- MgTe (space group Fm-3m): PBEsol relative permittivity ε$_{r}$ (electronic contribution, averaged over directions) 9.119